Q: What does LAK on r2SCAN geometries give for a Zn atom (bonded to 5 O; to 4 O without the defect; 2.70 Å from the defect) at interstitial H (charge +1; as a hydroxyl; nearest metals Ga at 2.3 Å, Zn at 2.4 Å, Zn at 2.7 Å, Zn at 2.7 Å and Ga at 3.2 Å) in amorphous In-Ga-Zn oxide (In:Ga:Zn = 1:3:2) (remark: such values missed their lab check; a learned potential made the glass)?
A: The quadrupole coupling C_Q of ⁶⁷Zn is 14.8 MHz.

Task: estimate the LAK on r2SCAN geometries result for a Zn atom (bonded to 4 O; 3.54 Å from the defect) at an O vacancy holding two H (charge +2; as one H on metal and a hydroxyl; the missing O was bonded to 1 In and 3 Zn; nearest metals Zn at 1.9 Å, Zn at 1.9 Å, In at 2.4 Å, Zn at 2.5 Å and Zn at 3.0 Å) in a-InZnO (In:Zn = 1:3) (remark: such values missed their lab check; a learned potential made the glass).
Answer: quadrupole coupling C_Q of ⁶⁷Zn -20.3 MHz

Q: What does r2SCAN with semicore states give for a Zn atom (bonded to 4 O at 1.85 to 2.05 Å) in amorphous InGaZnO₄ with a low mass density of 4.75 g cm⁻³ (defect-free, melt-quenched sample 6) (remark: such values missed their lab check; a learned potential made the glass; the sign means little, as η is near 1)?
A: The quadrupole coupling C_Q of ⁶⁷Zn is -33.4 MHz.

Q: What does LAK on r2SCAN geometries give for a Zn atom (bonded to 5 O; 2.97 Å from the defect) at an O vacancy holding one H (charge +1; as H on metal; the missing O was bonded to 2 In and 2 Zn; nearest metals Zn at 2.0 Å, In at 2.3 Å, Zn at 2.4 Å, In at 2.5 Å and Zn at 2.9 Å) in a-InGaZnO (In:Ga:Zn = 5:1:6) (remark: such values missed their lab check; a learned potential made the glass)?
A: The quadrupole coupling C_Q of ⁶⁷Zn is -19.2 MHz.

Q: What does r²SCAN give for a Zn atom (bonded to 4 O; 2.91 Å from the defect) at interstitial H (charge -1; as a hydroxyl; nearest metals Ga at 2.5 Å, Ga at 2.5 Å, Zn at 2.9 Å, Ga at 3.0 Å and Ga at 3.2 Å) in amorphous Ga-Zn oxide (Ga:Zn = 2:1) (remark: such values missed their lab check; a learned potential made the glass; metals trap two of the electrons, and in HSE06 such forms are almost never as stable as charge +1; includes a lasting rearrangement of the glass)?
A: The quadrupole coupling C_Q of ⁶⁷Zn is -35.0 MHz and the field-gradient asymmetry η is 0.34.

Task: estimate the r²SCAN result for a Zn atom (bonded to 4 O; 3.71 Å from the defect) at interstitial H (charge -1; as a hydroxyl; nearest metals Ga at 2.4 Å, Zn at 2.4 Å, Zn at 2.6 Å, Zn at 2.7 Å and Zn at 2.9 Å) in amorphous In-Ga-Zn oxide (In:Ga:Zn = 2:1:2) (remark: such values missed their lab check; a learned potential made the glass; metals trap two of the electrons, and in HSE06 such forms are almost never as stable as charge +1; includes a lasting rearrangement of the glass).
Answer: quadrupole coupling C_Q of ⁶⁷Zn -9.6 MHz and field-gradient asymmetry η 0.89

Q: What does r²SCAN give for a Zn atom (bonded to 4 O; 3.74 Å from the defect) at an O vacancy holding two H (charge 0; as two H on metals; the missing O was bonded to 4 Zn; nearest metals Zn at 1.7 Å, Zn at 1.8 Å, Zn at 2.8 Å, Zn at 2.9 Å and Zn at 3.7 Å) in a-GaZnO (Ga:Zn = 1:5) (remark: such values missed their lab check; a learned potential made the glass; the sign means little, as η is near 1)?
A: The quadrupole coupling C_Q of ⁶⁷Zn is -21.1 MHz and the field-gradient asymmetry η is 0.96.

Task: estimate the HSE06 on r2SCAN geometries result for a Zn atom (bonded to 4 O; 3.47 Å from the defect) at interstitial H (charge -1; as a hydroxyl; nearest metals Ga at 2.4 Å, Ga at 2.4 Å, Zn at 2.9 Å, Ga at 2.9 Å and Ga at 3.3 Å) in amorphous Ga-Zn oxide (Ga:Zn = 5:1) (remark: such values missed their lab check; a learned potential made the glass; metals trap two of the electrons, and in HSE06 such forms are almost never as stable as charge +1).
Answer: quadrupole coupling C_Q of ⁶⁷Zn 23.9 MHz